Compound & System & Method & Result \\
\hline
gaseous Hf(NMe2)3(NEtMe) & name: tris(dimethylamido)(ethylmethylamido)hafnium & ωB97X-D3(BJ) & Hirshfeld charge on the Hf atom 0.70 e; Hirshfeld charge on each dimethylamido ligand -0.18 e; Hirshfeld charge on the ethylmethylamido ligand -0.14 e \\
gaseous HfMe(OMe) & name: methoxo(methyl)hafnium & ωB97X-D3(BJ) & Hirshfeld charge on the Hf atom 0.43 e; Hirshfeld charge on the methyl ligand -0.24 e; Hirshfeld charge on the methoxo ligand -0.19 e \\
gaseous Hf(OiPr)3⁺ & singlet, cation of: triisopropoxohafnium & ωB97X-D3(BJ) & Hirshfeld charge on the Hf atom 1.17 e; Hirshfeld charge on each isopropoxo ligand -0.05 e \\
gaseous HfCl3(OiPr)⁻ & doublet, anion of: trichloro(isopropoxo)hafnium & ωB97X-D3(BJ) & Hirshfeld charge on the Hf atom 0.40 e; least positive Hirshfeld charge on one Cl atom -0.37 e; most positive Hirshfeld charge on one Cl atom -0.35 e; Hirshfeld charge on the isopropoxo ligand -0.32 e; Hirshfeld spin population on the Hf atom 0.85; lowest Hirshfeld spin population on one Cl atom 0.03 \\
gaseous HfCp2(OH)2⁺ & doublet, cation of: bis(cyclopentadienyl)dihydroxohafnium & ωB97X-D3(BJ) & Hirshfeld charge on the Hf atom 0.67 e; least positive Hirshfeld charge on one cyclopentadienyl ligand 0.20 e; most positive Hirshfeld charge on one cyclopentadienyl ligand 0.48 e; Hirshfeld charge on each hydroxo ligand -0.17 e; Hirshfeld spin population on the Hf atom 0.01; lowest Hirshfeld spin population on one cyclopentadienyl ligand 0.17 \\
gaseous HfCp2Me⁺ & singlet, cation of: bis(cyclopentadienyl)(methyl)hafnium & ωB97X-D3(BJ) & Hirshfeld charge on the Hf atom 0.74 e; Hirshfeld charge on each cyclopentadienyl ligand 0.21 e; Hirshfeld charge on the methyl ligand -0.16 e \\
gaseous HfCp2(NH2)2⁺ & doublet, cation of: diamidobis(cyclopentadienyl)hafnium & ωB97X-D3(BJ) & Hirshfeld charge on the Hf atom 0.59 e; Hirshfeld charge on each cyclopentadienyl ligand 0.14 e; Hirshfeld charge on each amido ligand 0.06 e; Hirshfeld spin population on the Hf atom -0.04; Hirshfeld spin population on each cyclopentadienyl ligand 0.01; Hirshfeld spin population on each amido ligand 0.52 \\
gaseous HfCpMe3 & name: (cyclopentadienyl)trimethylhafnium & ωB97X-D3(BJ) & Hirshfeld charge on the Hf atom 0.66 e; Hirshfeld charge on the cyclopentadienyl ligand -0.01 e; Hirshfeld charge on each methyl ligand -0.22 e \\